Calculated properties

formula & space group & method & result \\
\hline
Sr2PdSnO6 & P21/c & r2SCAN & mean electron effective mass 1.20 m_e \\
BaAg4Cu3F12 & Im-3 & r2SCAN+U & site moments (Cu) 0.75 μB; site moments (F) 0.06 μB \\
K2Cu3P4O12F4 & P21/c & r2SCAN & elastic constant (C44) 22.0 GPa; elastic constant (C55) 19.9 GPa; elastic constant (C66) 27.5 GPa; elastic constant (C15) 14.2 GPa; elastic constant (C25) 0.2 GPa; elastic constant (C35) 2.6 GPa \\
Sr2AuGe2 & C2/m & r2SCAN & states at the Fermi level per eV per atom of its element (Sr 4d) 0.37; states at the Fermi level per eV per atom of its element (Au 5d) 0.11; states at the Fermi level per eV per atom of its element (Ge 4s) 0.010; states at the Fermi level per eV per atom of its element (Ge 4p) 0.56 \\
Y2SnN & R-3m & r2SCAN & mean Bader charge (Y) 1.65 e; mean Bader charge (Sn) -1.25 e; mean Bader charge (N) -2.06 e \\
Cs3Tl2NpF9 & P-3m1 & r2SCAN+U & nearest neighbours (Np–F) 2.16 Å; nearest neighbours (Tl–F) 2.54 Å; nearest neighbours (Cs–F) 3.03 Å \\
La2(HPO3)3·2H2O & P-1 & r2SCAN + spin-orbit coupling & valence spin splitting 0.00 meV; valence spin splitting coefficient α 0.00 eV Å; conduction spin splitting 0.00 meV; conduction spin splitting coefficient α 0.00 eV Å \\
Mg2Pt3Al5 & Cmc21 & r2SCAN & mean Bader charge (Mg) 1.62 e; mean Bader charge (Pt) -3.90 e; mean Bader charge (Al) 1.69 e \\
CsVS3 & P-1 & r2SCAN+rVV10 & quadrupole coupling size (V) 5.88 MHz; highest NQR line (V) 1.22 MHz \\
Li5VO(PO4)2 & Ibam & r2SCAN+U & site moments (V) 1.53 μB \\
TiPd3Au4 & Immm & r2SCAN & elastic constant (C11) 220 GPa; elastic constant (C12) 158 GPa; elastic constant (C13) 147 GPa; elastic constant (C22) 217 GPa; elastic constant (C23) 129 GPa; elastic constant (C33) 209 GPa \\
Tl2ScPuSe4 & P2/m & r2SCAN+rVV10 & net magnetic moment 0.00 μB/atom \\